{"compound": "H2O on W(110) with one threefold-hollow O per two surface W atoms in a (2×1) arrangement", "system": "coverage 0.88 per nm², intact", "method": "r²SCAN+rVV10", "shortest bond from adsorbate O to surface W [Å]": 2.29, "largest change in O-H bond length on adsorption [Å]": 0.013}
{"compound": "wurtzite Al0.75Sc0.25N with Ga on 25% of the cation sites", "system": "stress-free, one quasi-random Al24Sc12Ga12N48 cell, uniform polarization reversal through the layered hexagonal structure", "method": "GGA-PBEsol", "spontaneous polarization (half the charge switched along c) [μC/cm²]": 119.3}
{"compound": "amorphous In-Ga oxide (In:Ga = 3:1)", "system": "O atom (neighbours In at 2.05 Å (which has 5 O), In at 2.09 Å (6 O), In at 2.25 Å (6 O), In at 2.47 Å (6 O)), defect-free, quenched sample 1, rearranged to a lower form, 1 eV broadening, energy scale calibrated to ZnO's measured peak", "method": "LAK with a full core hole on r²SCAN geometries", "remark": "such values missed their lab check; a learned potential made the glass", "onset of the O K-edge absorption (where the cross-section reaches 0.25 Mb) [eV]": 531.42, "centroid of the O K-edge absorption (over 528 to 548 eV) [eV]": 538.39, "peak energy of the O K-edge absorption (1st of 3 peaks) [eV]": 533.1, "peak energy of the O K-edge absorption (2nd of 3 peaks) [eV]": 537.4, "peak energy of the O K-edge absorption (3rd of 3 peaks) [eV]": 540.7}
{"compound": "RuAl", "space_group": "Pm-3m", "system": "Mn on Al's site, rich limits set by the pure elements or spontaneous vacancies, ignoring other compounds", "method": "r²SCAN", "remark": "not checked against measurements", "solution energy (Ru-rich, Mn from bulk Mn) [eV]": -0.57, "solution energy (Al-rich, Mn from bulk Mn) [eV]": 0.86}
{"compound": "Zr(NEtMe)4 adsorbed on Si(110), with one H on each top Si atom", "system": "coverage 0.60 per nm², intact", "method": "RPBE-D3//r²SCAN+rVV10", "remark": "not checked against measurements", "adsorption energy (negative if bound) [eV]": -0.66}
{"compound": "hydroxylated wurtzite ZnO(0001) with a bridging OH density of 5.6 × 10¹⁴ cm⁻²", "system": "surface Zn atom (bonded to 5 O; 1.0 Å below the adsorbate-free surface's top heavy atom; one of 2 alike) beside the adsorbed product of the step OH* + aniline → NHPh* + H2O, coverage 0.92 per nm²", "method": "r²SCAN on r²SCAN+rVV10 geometries", "remark": "the slab has an unscreened polarization field; the product may have lower forms", "Bader charge of Zn (ground state) [e]": 1.38, "Bader charge of Zn (with the core hole, counting its charge) [e]": 1.96, "range of the initial-state Zn 2p3/2 shifts over the like atoms (highest less lowest) [eV]": 0.06}
{"compound": "a free-standing (-111) film of 5 cation layers cut from monoclinic (P21/c) ZrO2", "system": "with 4 HF taken up on each face per 44 Å² cell", "method": "r²SCAN+rVV10", "remark": "not checked against measurements", "mean bond length in cation layer 1 (counted from the surface, mean of both faces) [Å]": 2.135, "mean bond length in cation layer 2 (counted from the surface, mean of both faces) [Å]": 2.140, "mean bond length in cation layer 3 (counted from the surface, mean of both faces) [Å]": 2.141}
{"compound": "a free-standing (-111) film of 5 cation layers cut from monoclinic (P21/c) Hf0.5Zr0.5O2", "system": "Hf and Zr in alternate planes, with 4 HF taken up on each face per 44 Å² cell", "method": "r²SCAN+rVV10", "remark": "not checked against measurements; sensitive to the arrangement of H", "mean cation Bader charge in cation layer 1 (counted from the face with the higher vacuum level) [e]": 2.71, "mean cation Bader charge in cation layer 2 (counted from the face with the higher vacuum level) [e]": 2.66, "mean cation Bader charge in cation layer 3 (counted from the face with the higher vacuum level) [e]": 2.66, "mean cation Bader charge in cation layer 4 (counted from the face with the higher vacuum level) [e]": 2.66, "mean cation Bader charge in cation layer 5 (counted from the face with the higher vacuum level) [e]": 2.71}
{"compound": "bare Ru(0001) surface", "system": "reaction SiH3(NiPr2) → SiH2(NiPr2)* + H* (SiH3(NiPr2) = (diisopropylamino)silane) at a full inhibitor layer of aniline (bound by aniline → C6H6N* + ½ H2; 1.9 per nm²), less one molecule per cell,, 1.57 nm² cell", "method": "optB88-vdW//r²SCAN+rVV10", "remark": "not checked against measurements; other bonds change too", "reaction energy (from the separated reactants to the adsorbed products) [eV]": -3.79}
{"compound": "bixbyite In2O3", "space_group": "Ia-3, #206", "system": "N-H pair (N(O)–H(i)), in its lowest form at each charge", "method": "r²SCAN", "remark": "the pair may not be bound; the supercell may bias an open shell's anisotropy; not checked against measurements", "slope of the formation energy with tensile biaxial strain in the (001) plane (charge +3, Fermi level at the valence band top, minimum over orientations) [meV/%]": -213, "slope of the formation energy with tensile biaxial strain in the (001) plane (charge +3, Fermi level at the valence band top, maximum over orientations) [meV/%]": -69, "slope of the formation energy with tensile strain under uniaxial stress along [110] (charge +3, Fermi level at the valence band top, minimum over orientations) [meV/%]": -83, "slope of the formation energy with tensile strain under uniaxial stress along [110] (charge +3, Fermi level at the valence band top, maximum over orientations) [meV/%]": -1}
{"compound": "GeAsSe", "space_group": "Pnna, #52", "system": "W at an interstitial site (W(i))", "method": "DD-RSH-CAM", "remark": "this charge state isn't settled", "distance from the W atom to its nearest neighbour, Se (charge -3) [Å]": 2.31}
{"compound": "ligand-exchange pathway from TiCl4 + AlI3 to TiCl3I + AlClI2 in the gas phase", "method": "ωB97X-D3(BJ)", "reaction entropy at 298 K and 1 bar [J/(mol K)]": 21.6, "zero-point contribution to the reaction enthalpy [kJ/mol]": 0.0}